DFT results

## P2S (Imm2)
r2SCAN meta-GGA results
theoretical lowest direct bandgap: 1.61 eV

## Li2ThAs2 (P-3m1)
HSE06 hybrid DFT results
formation energy per atom: -1.2 eV/atom

## Li2Al3O4N (R-3m)
HSE06 hybrid DFT results
theoretical band gap: 6.2 eV

## Na2BeH4 (Fddd)
r2SCAN+D3 results
calculated density: 1.30 g/cm^3
formation energy with respect to competing phases: 28 meV/atom

## Ni3GeSb (P-6m2)
r2SCAN meta-GGA results
calculated density: 8.86 g/cm^3
formation energy with respect to competing phases: 19 meV/atom
atomisation energy per atom: 4.32 eV/atom
DOS at the Fermi level: 0.45 per eV per atom

## BaBC3N3 (R-3c)
r2SCAN meta-GGA results
total magnetic moment per atom: 0.0 μB per atom

## Tl12V4As2O21 (P-31m)
HSE06 hybrid DFT results
theoretical band gap: 3.3 eV

## ordered Sr0.5Ca0.5TiO3 (Pmc2_1)
r2SCAN+rVV10 results
volume: 12 Å^3/atom

## Th2Ag (I4/mcm)
DFT (PBE) results
formation energy per atom: -0.1 eV/atom

## LiSr2Pt2 (Immm)
r2SCAN meta-GGA results
volume: 23 Å^3/atom

## pyrochlore Hg2Nb2O7
r2SCAN meta-GGA results
total magnetic moment per atom: 0.0 μB per atom

## Sr3Hg3Pb2Bi (P3m1)
r2SCAN meta-GGA results
total magnetic moment per atom: 0.1 μB per atom

## Pb2OF2 (P-4m2)
r2SCAN meta-GGA results
remark: without LO-TO splitting
highest optical phonon frequency at Γ: 383 cm⁻¹

## Li2MoO3(TeO3) (P-3)
r2SCAN+rVV10 results
total magnetic moment per atom: 0.0 μB per atom

## Ti4InB2C2 (R3m)
r2SCAN meta-GGA results
300 K resistivity of 8-nm-wide square nanowires calculated with the r²SCAN functional: 24.7 μΩ·cm

## PtBi2 (Fm-3m)
r2SCAN meta-GGA results
phonon-limited resistivity at room temperature along the most conductive direction (r2SCAN): 11.80 μΩ·cm
ρ_max/ρ_min over crystal directions in r2SCAN: 1
Ziman resistivity ρ_e-ph at T = 77 K (r²SCAN): 2.62 μΩ·cm
r2SCAN relative temperature coefficient of the electron-phonon resistivity, d(ln ρ)/dT, at room temperature: 0.341 % per K
Drude momentum relaxation time at room temperature calculated with r²SCAN: 12.1 fs
unscreened plasma frequency ω_p from the r²SCAN functional: 5.86 eV

## Y(NH2)3 (P21/c)
r2SCAN+D3 results
total magnetic moment per atom: 0.0 μB per atom

## IrSn (P-62m)
r2SCAN meta-GGA results
total magnetic moment per atom: 0.0 μB per atom

## TlH3S2 (Pmma)
DD-r2SCANH with spin-orbit coupling results
offset of the lowest direct gap above the band gap computed with DD-r²SCANH: 0.09 eV

## ZrIBr (P-6m2)
r2SCAN+rVV10 results
volume: 28 Å^3/atom

## RhSb (Pnma)
DFT (PBEsol) results
300 K nanowire resistivity for a square cross section 8 nm on a side: 43.5 μΩ·cm

## YSiB (P-6m2)
r2SCAN meta-GGA results
thermal pressure coefficient at room temperature (r2SCAN): 3.19 MPa/K

## La2AcIn (P4/mmm)
r2SCAN+rVV10 results
total magnetic moment per atom: 0.0 μB per atom

## RbY2CuS4 (Cmcm)
r2SCAN+rVV10 results
electron effective mass: 0.67 m_e